First-principles data

Crystal & Space group & Method & Result \\
\hline
K2EuSi4O10F & P21/m & DFT-r2SCAN & electron effective mass along the b axis 28 mₑ \\
AmPO4 & P21/c & DFT-r2SCAN & electron effective mass in a direction tilted 5 degrees from the a axis 8.9 mₑ; m$_e$* at 5° from the ab-plane normal 40 mₑ \\
Rb$_2$NpS$_3$ & C2/m & r2SCAN+rVV10 & electron effective mass along a 5.7 mₑ \\
Rb2Cr2O7 & P21/c & DFT-r2SCAN & electron effective mass in a direction tilted 2 degrees from the a axis 21 mₑ; electron effective mass along the b axis 45 mₑ \\
Na$_3$SF & Pnma & DFT-r2SCAN & electron effective mass along a 0.35 mₑ; electron effective mass along c 0.35 mₑ; electron effective mass along the b axis 0.36 mₑ \\
MnPtO$_4$ & P2$_1$/c & r2SCAN+U & effective mass of electrons at an angle of 18° to the crystallographic c axis 0.76 mₑ; electron effective mass along the b axis 0.83 mₑ; conduction-band effective mass 18° off the bc-plane normal 2.5 mₑ \\
Cs$_2$PaU$_2$S$_6$ & C2/m & r2SCAN+rVV10 & electron effective mass along the b axis 0.55 mₑ; conduction-band effective mass 2° off the bc-plane normal 0.72 mₑ; effective mass of electrons at an angle of 2° to the crystallographic c axis 1.3 mₑ \\
Na$_2$Ca$_3$PuO$_6$ & C2/m & DFT-r2SCAN & electron effective mass at 12° from [101] 12 mₑ; electron effective mass along the b axis 35 mₑ; electron effective mass at 11° from [10−1] 49 mₑ \\